Calculated properties

| compound | case | functional | remark | calculated mean energy of the minority-spin Bi s level in the gap (above the valence band edge) [eV] | calculated bottom of the minority-spin Bi s level in the gap (above the valence band edge) [eV] | calculated top of the minority-spin Bi s level in the gap (above the valence band edge) [eV] | filling of the minority-spin Bi s level in the gap [%] | share on Bi of the minority-spin Bi s level in the gap [%] |
|---|---|---|---|---|---|---|---|---|
| heavily bismuth-doped SnO2 (P42/mnm) with 2.08% tin-site substitution (5.7×10²⁰ cm⁻³) | neutral dopants arranged periodically, fixed undoped r2SCAN cell, without spin-orbit interaction | LAK on r2SCAN geometries | not checked against measurements | 2.08 | 2.01 | 2.14 | 0.0 | 29 |